AlInP2 [No. 115], O_P defect by r²SCAN => Bader charge of the O atom in charge state +1 -1.66 e, Bader charge of the O atom in charge state -1 -1.72 e